Calculated properties

Si(111):H with one H on every top-layer Si atom, after uptake of 5.2 HCl per nm², removal of one surface atom as SiCl4(g), 1.15 nm² supercell; rev-vdW-DF2//r²SCAN+rVV10 (remark: not checked against measurements; a rebuilt layer, which a real surface needn't reach; an upper bound); energy of removal at the most favourable site found, using surface ligands where any are needed: 1.45 eV